r²SCAN+rVV10 predicts that NiAl (110) bonded to OsB2 (210) has a work of separation of 3.02 J/m², a work of adhesion (at most twice the metal's surface energy) of 3.02 J/m², a contact angle of 59 degrees and a spacing of 1.31 Å.
r²SCAN+rVV10 with HSE06 band edges predicts that an InSe (0001) [P-6m2]/Ca3SiO (110) [Pnma] stack has a valence offset (film less substrate) of -1.09 eV and a conduction offset (film less substrate) of -0.54 eV.
r²SCAN+rVV10 with HSE06 band edges gives Ni(111) on BaO-ended BaSnO3(001) (cubic perovskite structure) an electron barrier of -0.07 eV.
dielectric-dependent PBE0 gives the a-La0.5Ta0.5O1.22N0.52/4H-SiC interface (remark: a learned potential made the glass) a calculated insulator gap of 4.250 eV.